First-principles data

crystal, case, method, remark, result
"hydrogen-terminated Si(001)-2×1 surface, in-plane strain −1.5% (positive = tensile)", "reaction Ge (second layer) + Si (top layer) → Ge (top layer) + Si (second layer) (direct exchange between the top two layers; the two bonded atoms swap places directly, with no adatom or vacancy to help), cell cross-section 2.29 nm² parallel to the surface", r2SCAN+rVV10, not checked against measurements; a spin crossing wasn't calculated; a structure isn't fully relaxed, barrier height 3.43 eV; reverse activation energy 3.33 eV
a-HfO2 slab with 6.7 surface OH per nm², "reaction C4H4N* + H* → pyrrole at a full inhibitor layer of pyrrole (bound by pyrrole + OH* → C4H4N* + H2O; 3.3 per nm²), cell footprint 1.19 nm²", optB88-vdW//r2SCAN+rVV10, r2SCAN+rVV10 missed its lab check on layers' densities and losses; one patch of a glass that a learned potential made, activation energy E_a 0.53 eV; reaction energy to the adsorbed products 0.20 eV; reaction energy to the separated products 1.01 eV; desorption energy E_des of the gas-phase product 0.81 eV
otherwise H-covered Si(110), "reaction GeH4(g) → GeH3* + H* (dissociative adsorption) at two top atoms that surface each other across a trough (bare Si and bare Si), 1.25 nm² cell", HSE06-D3(BJ)//r2SCAN+rVV10, r2SCAN+rVV10 missed its lab check on barriers; a barrierless path may exist; the saddle may be that of another motion, transition-state energy relative to the adsorbed state 0.03 eV; apparent barrier referenced to separated reactants -0.22 eV; reverse activation energy 2.43 eV; overall energy barrier (largest rise from any state to a later one) 0.03 eV
"4H-polytype SiC, (000-1) surface with bilayer steps, remaining dangling bonds terminated by H", "reaction C2H5* → H* + C2H4(g) (β-hydride elimination; the group's β H atom goes to the Si atom that bore the alkyl) at two neighbouring atoms of a step's edge (Si-C2H5 and Si-H), cell cross-section 2.62 nm² parallel to the surface", HSE06-D3(BJ)//r2SCAN+rVV10, not checked against measurements, barrier height 3.41 eV; activation energy of the reverse reaction starting from the adsorbed products 2.25 eV
bare TiN(100), "reaction Ru(C6H6)(chd) → Ru(chd)* + C6H6* (Ru(C6H6)(chd) = (benzene)(1,3-cyclohexadiene)ruthenium) at a full inhibitor layer of bis(dimethylamino)dimethylsilane (bound by SiMe2(NMe2)2 → SiC4H12N* + C2H6N*; 1.1 per nm²), 1.78 nm² cell", optB88-vdW//r2SCAN+rVV10, not checked against measurements; an unconfirmed saddle; its electronic state is in doubt, ΔE‡ (from the adsorbed state) 1.72 eV
α-cristobalite SiO2(101) surface with 4.9 single silanol groups/nm², "reaction O-H* + AlHMe2 → O-AlMe2* + H2 (first ligand exchange), calculated in a cell of 1.63 square nanometers", HSE06-D3(BJ)//r2SCAN+rVV10, r2SCAN+rVV10 missed its lab check on barriers, "transition-state energy above the adsorbed reactants 0.69 eV; E(TS) − E(separated reactants) -0.68 eV; E_a,rev (from adsorbed products) 1.45 eV"
Hf2Si2O5N2 with an amorphous structure, "reaction Si-O + HF → Si-F + H-O of one molecule with one Si-O bond, at one 1.6 Å bond picked for a low transition state, with the attacked Si bonded to 3 O and 1 N, and the leaving O to 1 Si and 1 Hf at an angle of 137° to the bond", PBE0-D3(BJ) on r2SCAN+rVV10 geometries, "barely checked against measurements; a learned potential made the glass; other bonds change too; probably about 0.2 eV too low, to judge by coupled cluster on molecules; the search is unsure in glasses with a metal; the highest of 2 saddles; includes the molecule's move from another atom, where it may react more easily; the attacked bond doesn't fully break", activation energy relative to the molecule's lowest-energy state next to the bond 0.07 eV
clean Ge(001)-2×1 with +1.5% in-plane biaxial strain, "reaction Ge2H6(g) → GeH3* + GeH3* (dissociative adsorption; the two halves go to the two atoms of one dimer) at whichever two nearby dimer atoms give the lowest path (bare Ge and bare Ge), cell cross-section 2.64 nm² parallel to the surface", RPBE//r2SCAN+rVV10, r2SCAN+rVV10 missed its lab check on barriers; a lower path may exist, transition-state energy relative to the adsorbed state 0.83 eV; apparent barrier referenced to separated reactants 1.03 eV; reverse activation energy 2.10 eV; overall energy barrier (largest rise from any state to a later one) 1.03 eV
amorphous Si3N4 with 4.3 NH2 and 4.3 NH per nm², "reaction N-H* + Si2Cl6 → N-Si(SiCl3)Cl2* + HCl, 1.16 nm² cell", r2SCAN+rVV10, this method missed its lab check on barriers; includes a surface proton's move; its edge-sharing tetrahedra may be unusually reactive; one patch of a glass that a learned potential made; the slab has a lower form, ΔE‡ (from the adsorbed state) 0.72 eV
bare (110) face of tungsten, "reaction C4H7O* → C3H7* + CO* at a full inhibitor layer of butanoic acid (bound by nPrCOOH → C4H7O* + O* + ½ H2; 4.0 per nm²), cell footprint 1.48 nm²", rev-vdW-DF2//r2SCAN+rVV10, r2SCAN+rVV10 missed its lab check on layers' densities and losses, activation energy E_a 1.75 eV
"Cu2O(100) with a bridging OH density of 5.6 nm⁻², as a model of the native oxide on Cu", "reaction O-H* + Mo(NMe2)4 → O-Mo(NMe2)3* + HNMe2 (Mo(NMe2)4 = tetrakis(dimethylamido)molybdenum), cell footprint 1.43 nm²", optB88-vdW//r2SCAN+rVV10, r2SCAN+rVV10 missed its lab check on barriers, ΔE‡ (from the adsorbed state) 0.37 eV; transition-state energy referenced to the reactants at infinite separation -0.79 eV
"hydroxylated bixbyite In2O3(111), with 3.4 bridging OH per nm²", "reaction O-H* + Si2Cl6 → O-Si(SiCl3)Cl2* + HCl (first ligand exchange; SiCl3 = trichlorosilyl), 1.78 nm² cell", HSE06-D3(BJ)//r2SCAN+rVV10, r2SCAN+rVV10 missed its lab check on barriers; other bonds change too, "transition-state energy relative to the adsorbed state 0.43 eV; apparent barrier referenced to separated reactants -1.43 eV; energetic span of the reaction path, desorption included (largest rise from any state to a later one) 0.76 eV"
"fluorinated monoclinic ZrO2(-111), with 18.0 F per nm²", "ligand transfer F* + AlCl(CH3)2 → CH3* + AlFCl(CH3), which hands CH3 to a top Zr atom (originally bonded to 5 F and 3 O), 1.33 nm² cell", ωB97M-V//r2SCAN+rVV10, "r2SCAN+rVV10 missed its lab check on barriers; a higher saddle may lie on the way; a lower path may exist; the barrier may be largely the molecule's release from another site; the starting site has a lower form; the surface is metastable, as it has a lower form", "ΔE‡ relative to the adsorbed state 1.30 eV; energy of the TS referenced to the separated reactants -0.19 eV; E_a,rev (from the adsorbed products) 0.99 eV; effective barrier including desorption, defined as the largest rise from any state to a later state 1.85 eV"
AlN(0001) with 3/4 ML NH2 and 1/4 ML NH3 on the top-layer Al atoms, "reaction N-H* + Ru(EtCp)(dmpd) → N-Ru(dmpd)* + EtCpH (Ru(EtCp)(dmpd) = (2,4-dimethylpentadienyl)(ethylcyclopentadienyl)ruthenium), cell footprint 1.00 nm²", HSE06-D3(BJ)//r2SCAN+rVV10, r2SCAN+rVV10 missed its lab check on barriers; crowded by its periodic images; the polar slab has an unscreened field, ΔE‡ (from the adsorbed state) 3.70 eV; transition-state energy referenced to the reactants at infinite separation 2.87 eV
clean InP(110), "reaction AsH3(g) → AsH2* + H* (dissociative adsorption; AsH2 goes to the In atom and H to the P atom) at two bonded surface atoms (bare In and bare P), 1.47 nm² cell", r2SCAN+rVV10, this method missed its lab check on barriers, transition-state energy above the adsorbed reactants 1.05 eV; E(TS) − E(separated reactants) 0.41 eV; reverse activation energy 1.43 eV
"hydroxylated wurtzite ZnO(10-10), with 3.0 terminal OH, 3.0 bridging OH and 3.0 H2O per nm²", "reaction O-H* + ZrCl4 → O-ZrCl3* + HCl (first ligand exchange), cell cross-section 1.34 nm² parallel to the surface", rev-vdW-DF2//r2SCAN+rVV10, r2SCAN+rVV10 missed its lab check on barriers; other bonds change too; the saddle may be that of another motion, transition-state energy relative to the adsorbed state 1.13 eV; apparent barrier referenced to separated reactants -0.67 eV; activation energy of the reverse reaction starting from the adsorbed products 0.06 eV
otherwise H-covered diamond(111), "reaction CH3* → CH2* + H* (decomposition of an adsorbed fragment; the group's H moves to a surface C atom that is two bonds from its site) at two neighbouring top atoms (C-CH3 and bare C), 0.88 nm² cell", r2SCAN+rVV10, this method missed its lab check on barriers, activation energy E_a 1.22 eV; reverse activation energy 1.18 eV
"H-covered Si0.25Ge0.75(001)-2×1, strained to the lattice of Si (−3.0%)", "reaction H* + H* → H2(g) (recombinative desorption) at the two atoms of one dimer (Si-H and Si-H), 2.36 nm² cell", RPBE//r2SCAN+rVV10, r2SCAN+rVV10 missed its lab check on barriers; one random arrangement of the alloy, barrier height 2.47 eV; activation energy of the reverse reaction starting from the adsorbed products 0.76 eV
a-TiO2 slab with 4.1 surface OH per nm², "reaction C4H10O3P* + H2O → BuPO3H2 + OH* at a full inhibitor layer of butylphosphonic acid (bound by BuPO3H2 + OH* → PC4H10O3* + H2O; 3.4 per nm²), cell footprint 1.46 nm²", ωB97M-V//r2SCAN+rVV10, r2SCAN+rVV10 missed its lab check on layers' densities and losses; an unconfirmed saddle; one patch of a glass that a learned potential made; the products lie above the transition state; the saddle covers only an earlier part of the step; the saddle covers only part of the step; the top comes before the co-reactant splits, ΔE‡ (from the adsorbed state) 0.69 eV; transition-state energy referenced to the reactants at infinite separation 0.10 eV